[r2SCAN] MgBa2 [No. 123]: ε′(633 nm) = -3.0, imaginary part of the dielectric function at 633 nm = 10